{"compound": "polar Pca2₁ phase of Hf0.5Zr0.5O2 with 3.12 cat.% Be and compensating vacancies on 1.56% of O sites", "system": "+2% biaxially strained (111) film, disorder represented by a single Zr16Hf15BeO63 SQS, concerted polarization flip along the tetragonal pathway", "method": "DFT-LDA", "remark": "not checked against measurements", "energy barrier for polarization reversal [meV per formula unit]": 30.0, "energy of the switched state relative to the initial state, with the dopant sites unchanged [meV per formula unit]": 24.2, "P_s along c (ΔP/2) [μC cm⁻²]": 42.2}
{"compound": "Al,Ti-codoped polar orthorhombic (Pca2_1) Hf0.5Zr0.5O2 with Al on 6.25% and Ti on 3.12% of the cation sites and compensating vacancies on 1.56% of the O sites", "system": "σ = 0, Zr15Hf14Al2TiO63 SQS (one configuration), homogeneous P reversal through Pbcm, O anions traversing the metal planes", "method": "HSE06 on r2SCAN+rVV10 geometries", "remark": "not checked against measurements", "energy barrier for polarization reversal [meV per formula unit]": 169.7}
{"compound": "wurtzite GaN with In on 16.7% of the cation sites", "system": "(0001) film at +2% biaxial strain, one quasi-random Ga40In8N48 cell, uniform polarization reversal through the layered hexagonal structure", "method": "r2SCAN+rVV10", "remark": "not checked against measurements", "energy barrier for polarization reversal [meV per formula unit]": 457.1, "energy of the switched state relative to the initial state, with the dopant sites unchanged [meV per formula unit]": 0.1, "P_s along c (ΔP/2) [μC cm⁻²]": 121.2}
{"compound": "polar orthorhombic (Pca21) ZrO2 with Zn on 6.25% of the cation sites and Mo on 6.25% of the cation sites", "system": "stress-free, one quasi-random Zr28Zn2Mo2O64 cell, uniform polarization reversal with oxygen crossing the cation planes, through Pbcm", "method": "r²SCAN", "remark": "not checked against measurements", "energy barrier for polarization reversal [meV per formula unit]": 120.5, "energy of the switched state relative to the initial state, with the dopant sites unchanged [meV per formula unit]": 4.2, "P_s along c (ΔP/2) [μC cm⁻²]": 72.0}
{"compound": "polar orthorhombic ZrO2 (space group 29) with a cation-site Ti fraction of 12.5%", "system": "uniform switching with polar-spacer interchange, (001) film, ε_biax = 0%, one quasirandom Zr28Ti4O64 cell", "method": "DFT-LDA", "remark": "not checked against measurements", "energy barrier for polarization reversal [meV per formula unit]": 37.7, "energy of the switched state relative to the initial state, with the dopant sites unchanged [meV per formula unit]": 0.6, "P_s along c (ΔP/2) [μC cm⁻²]": 57.1}
{"compound": "polar Pca2₁ phase of HfO2 with 6.25 cat.% Gd and compensating vacancies on 1.56% of O sites", "system": "(111) layer under equibiaxial strain of +3%, one Hf30Gd2O63 special quasi-random cell, domain-wall-free switching through Pbcm with oxygen displaced across the cation layers", "method": "GGA-PBEsol", "remark": "not checked against measurements", "energy barrier for polarization reversal [meV per formula unit]": 178.8, "energy of the switched state relative to the initial state, with the dopant sites unchanged [meV per formula unit]": -4.1, "P_s along c (ΔP/2) [μC cm⁻²]": 74.2}
{"compound": "polar Pca2₁ phase of Hf0.5Zr0.5O2 with 6.25 cat.% Mg and compensating vacancies on 3.12% of O sites", "system": "(001) film, +2% biaxial strain, one Hf15Zr15Mg2O62 SQS, lowest-barrier unconstrained switching path found, 32 f.u.", "method": "DFT-LDA", "remark": "not checked against measurements", "energy barrier for polarization reversal [meV per formula unit]": 22.2}
{"compound": "polar orthorhombic ZrO2 (S.G. 29, Pca21), 1.56% O site vacancies, uncompensated", "system": "(001) film at +2% biaxial strain, Zr32O63 cell, lowest unconstrained path found for polarization reversal in 32 formula units", "method": "HSE06 on r2SCAN+rVV10 geometries", "remark": "not checked against measurements; the path passes a structure below both polar states; a path that begins at a vacancy wasn't tried", "energy barrier for polarization reversal [meV per formula unit]": 6.6}
{"compound": "polar orthorhombic (Pca21) HfO2 with La on 3.12% of the cation sites and H on 1.56% of the anion sites", "system": "stress-free, one quasi-random Hf31LaO63H cell, uniform polarization reversal through the tetragonal structure", "method": "HSE06 on r2SCAN+rVV10 geometries", "remark": "not checked against measurements", "energy barrier for polarization reversal [meV per formula unit]": 79.6}
{"compound": "polar orthorhombic (Pca21) ZrO2 with Se on 1.56% of the anion sites", "system": "zero stress, Zr32O63Se supercell, homogeneous polarization switching via the tetragonal phase", "method": "r²SCAN", "remark": "not checked against measurements; the tetragonal structure is distorted", "energy barrier for polarization reversal [meV per formula unit]": 53.5, "energy of the switched state relative to the initial state, with the dopant sites unchanged [meV per formula unit]": 0.0, "P_s along c (ΔP/2) [μC cm⁻²]": 53.9}
{"compound": "polar orthorhombic (Pca21) Hf0.5Zr0.5O2 with Er on 6.25% of the cation sites and compensating vacancies on 1.56% of the O sites", "system": "(111) film at -2% biaxial strain, one quasi-random Hf15Zr15Er2O63 cell, lowest unconstrained path found for polarization reversal in 32 formula units", "method": "HSE06 on r2SCAN+rVV10 geometries", "remark": "not checked against measurements", "energy barrier for polarization reversal [meV per formula unit]": 35.8}
{"compound": "polar Pca2₁ phase of ZrO2 with 6.25 cat.% Nd and compensating vacancies on 1.56% of O sites", "system": "+2% biaxially strained (001) film, disorder represented by a single Zr30Nd2O63 SQS, concerted polarization flip along the tetragonal pathway", "method": "DFT-LDA", "remark": "not checked against measurements; the tetragonal structure is distorted", "energy barrier for polarization reversal [meV per formula unit]": 39.4, "energy of the switched state relative to the initial state, with the dopant sites unchanged [meV per formula unit]": 23.6, "P_s along c (ΔP/2) [μC cm⁻²]": 44.1}